Computed values

the reaction Mo((CH3)3CN)2(N(CH3)2)2* → Mo((CH3)3CN)2(N(CH3)2)* + N(CH3)2* on Si-terminated tetragonal MoSi2(112)
functional: harmonic transition-state theory on r²SCAN+rVV10//rev-vdW-DF2
remark: the same calculation in rev-vdW-DF2 missed its lab check on barriers; the saddle has no imaginary mode on a rigid slab; the barrier may be too low, as DFT didn't follow the whole path
log10 of the forward rate constant in s⁻¹ (200 °C): 9.3
log10 of the forward rate constant in s⁻¹ (300 °C): 9.9
log10 of the forward rate constant in s⁻¹ (400 °C): 10.4
log10 of the backward rate constant in s⁻¹ (300 °C, per site at unit coverages): -5.1
log10 of the reaction probability per collision from the gas (300 °C): 0.0

reaction H2O* + O* → 2 OH* on Al-terminated θ-CuAl2(001)
functional: harmonic transition-state theory on r²SCAN+rVV10//rev-vdW-DF2
remark: the same calculation in rev-vdW-DF2 missed its lab check on barriers
log10 of the forward rate constant in s⁻¹ (200 °C, per site at unit coverages): 12.7
log10 of the forward rate constant in s⁻¹ (300 °C, per site at unit coverages): 12.7
log10 of the forward rate constant in s⁻¹ (400 °C, per site at unit coverages): 12.7
log10 of the backward rate constant in s⁻¹ (300 °C, per site at unit coverages): 8.1

dissociation of adsorbed AlCl3I into adsorbed AlCl3 and I on the Al/Sc-terminated Al3Sc(111) surface
functional: harmonic transition-state theory on RPBE//rev-vdW-DF2
log10 of the forward rate constant in s⁻¹ (200 °C): 9.9
log10 of the forward rate constant in s⁻¹ (300 °C): 10.3
log10 of the forward rate constant in s⁻¹ (400 °C): 10.6
log10 of the backward rate constant in s⁻¹ (300 °C, per site at unit coverages): 5.1

the reaction CH2CHCHCH2O* → CH2CHCHCH2* + O* on Rh(211)
functional: harmonic transition-state theory on r²SCAN+rVV10//rev-vdW-DF2
remark: the same calculation in rev-vdW-DF2 missed its lab check on barriers; the slab's lower magnetic state isn't used
log10 of the forward rate constant in s⁻¹ (200 °C): 4.7
log10 of the forward rate constant in s⁻¹ (300 °C): 6.3
log10 of the forward rate constant in s⁻¹ (400 °C): 7.4
log10 of the backward rate constant in s⁻¹ (300 °C, per site at unit coverages): -2.1

elementary step MoF6* → MoF5* + F* on H-covered Mo(321) with 10.8 preadsorbed H atoms per nm², 1.11 nm² cell
functional: harmonic transition-state theory on optB88-vdW//rev-vdW-DF2
remark: the same calculation in rev-vdW-DF2 missed its lab check on clean surfaces' barriers; an adsorbed state may be short-lived; a ligand has nearly left the adsorbed molecule; may be too fast, as any rise to the separated fragments isn't counted; further bonds break past the saddle
log10 of the forward rate constant in s⁻¹ (200 °C): 12.4
log10 of the forward rate constant in s⁻¹ (300 °C): 12.4
log10 of the forward rate constant in s⁻¹ (400 °C): 12.5

elementary step CH2N* + * → CH2* + N* on Mo5Si3(110) with Si termination
functional: harmonic transition-state theory on r²SCAN+rVV10//rev-vdW-DF2
remark: the same calculation in rev-vdW-DF2 missed its lab check on barriers
log10 of the forward rate constant in s⁻¹ (200 °C): -2.1
log10 of the forward rate constant in s⁻¹ (300 °C): 0.5
log10 of the forward rate constant in s⁻¹ (400 °C): 2.4
log10 of the backward rate constant in s⁻¹ (300 °C, per site at unit coverages): -2.3

reaction Ru(C6H6)(chd)* → Ru(chd)* + C6H6* on Ru(0001), chd: 1,3-cyclohexadiene
functional: harmonic transition-state theory on r²SCAN+rVV10//rev-vdW-DF2
remark: the same calculation in rev-vdW-DF2 missed its lab check on barriers; the path may rise further; only an estimate, as no saddle converged
log10 of the forward rate constant in s⁻¹ (200 °C): 1.3
log10 of the forward rate constant in s⁻¹ (300 °C): 3.2
log10 of the forward rate constant in s⁻¹ (400 °C): 4.6
log10 of the backward rate constant in s⁻¹ (300 °C, per site at unit coverages): -21.0
log10 of the reaction probability per collision from the gas (300 °C): 0.0

the reaction Mo((CH3)3CNH)(NH3)* → Mo((CH3)3CN)(NH3)* + H* on Mo/N-terminated β-Mo2N(001)
functional: harmonic transition-state theory on rev-vdW-DF2
remark: this method missed its lab check on barriers; the program warned about an electronic state; the barrier may be too low, as DFT didn't follow the whole path
log10 of the forward rate constant in s⁻¹ (200 °C): 3.9
log10 of the forward rate constant in s⁻¹ (300 °C): 5.6
log10 of the forward rate constant in s⁻¹ (400 °C): 6.8
log10 of the backward rate constant in s⁻¹ (300 °C, per site at unit coverages): 1.8

Al(CH3)3(ads) + TiF4(ads) → Al(CH3)3F(ads) + TiF3(ads) on Al-terminated γ-TiAl(110)
functional: harmonic transition-state theory on RPBE//rev-vdW-DF2
remark: a much lower path may exist; only an estimate, as no saddle converged; further bonds break past the saddle
log10 of the forward rate constant in s⁻¹ (200 °C, per site at unit coverages): -7.3
log10 of the forward rate constant in s⁻¹ (300 °C, per site at unit coverages): -3.7
log10 of the forward rate constant in s⁻¹ (400 °C, per site at unit coverages): -1.2

the reaction CH3OH* → CH2OH* + H* on Si-terminated C49-TiSi2(021) (axes a < c < b)
functional: harmonic transition-state theory on rev-vdW-DF2
remark: this method missed its lab check on barriers
log10 of the forward rate constant in s⁻¹ (200 °C): -0.1
log10 of the forward rate constant in s⁻¹ (300 °C): 1.9
log10 of the forward rate constant in s⁻¹ (400 °C): 3.3
log10 of the backward rate constant in s⁻¹ (300 °C, per site at unit coverages): -2.8
log10 of the reaction probability per collision from the gas (300 °C): -10.0

reaction Al(Me-amd)(CH3)2* → Al(CH3)2* + Me-amd* on Ni(111), Me-amd: N,N'-dimethylacetamidinate
functional: harmonic transition-state theory on rev-vdW-DF2
remark: this method missed its lab check on barriers
log10 of the forward rate constant in s⁻¹ (200 °C): 9.5
log10 of the forward rate constant in s⁻¹ (300 °C): 10.2
log10 of the forward rate constant in s⁻¹ (400 °C): 10.6
log10 of the backward rate constant in s⁻¹ (300 °C, per site at unit coverages): 10.3
log10 of the reaction probability per collision from the gas (300 °C): 0.0

CH3N(CH)CH2* dissociation to CH3N(C)CH2* + H* at the (111) surface of iridium
functional: harmonic transition-state theory on r²SCAN+rVV10//rev-vdW-DF2
remark: the same calculation in rev-vdW-DF2 missed its lab check on barriers
log10 of the forward rate constant in s⁻¹ (200 °C): 7.7
log10 of the forward rate constant in s⁻¹ (300 °C): 8.7
log10 of the forward rate constant in s⁻¹ (400 °C): 9.5
log10 of the backward rate constant in s⁻¹ (300 °C, per site at unit coverages): 7.0

the reaction Ti(CH3CH(CH3)O)3N* → Ti(CH3CH(CH3)O)2N* + CH3CH(CH3)O* on N/Ti-terminated TiN(100)
functional: harmonic transition-state theory on rev-vdW-DF2
remark: this method missed its lab check on barriers
log10 of the forward rate constant in s⁻¹ (200 °C): 1.2
log10 of the forward rate constant in s⁻¹ (300 °C): 3.3
log10 of the forward rate constant in s⁻¹ (400 °C): 4.7
log10 of the backward rate constant in s⁻¹ (300 °C, per site at unit coverages): 8.1

AlH3(N(CH3)3)* decomposition to AlH3* and N(CH3)3* on the aluminum-terminated (100) surface of RuAl
functional: harmonic transition-state theory on optB88-vdW//rev-vdW-DF2
remark: the same calculation in rev-vdW-DF2 missed its lab check on barriers
log10 of the forward rate constant in s⁻¹ (200 °C): 6.9
log10 of the forward rate constant in s⁻¹ (300 °C): 8.2
log10 of the forward rate constant in s⁻¹ (400 °C): 9.0
log10 of the backward rate constant in s⁻¹ (300 °C, per site at unit coverages): 8.3
log10 of the reaction probability per collision from the gas (300 °C): 0.0

elementary step CNH* + * → CN* + H* on NbSi2(10-12) with Si termination
functional: harmonic transition-state theory on rev-vdW-DF2
remark: this method missed its lab check on barriers; the surface itself rearranges
log10 of the forward rate constant in s⁻¹ (200 °C): 0.9
log10 of the forward rate constant in s⁻¹ (300 °C): 3.2
log10 of the forward rate constant in s⁻¹ (400 °C): 4.8
log10 of the backward rate constant in s⁻¹ (300 °C, per site at unit coverages): 3.3

COOH* ⟶ CO2* + H* at the Si-terminated (011) facet of RhSi (MnP structure type, lattice constants b < a < c)
functional: harmonic transition-state theory on rev-vdW-DF2
remark: this method missed its lab check on barriers
log10 of the forward rate constant in s⁻¹ (200 °C): 6.9
log10 of the forward rate constant in s⁻¹ (300 °C): 7.9
log10 of the forward rate constant in s⁻¹ (400 °C): 8.7
log10 of the backward rate constant in s⁻¹ (300 °C, per site at unit coverages): 5.0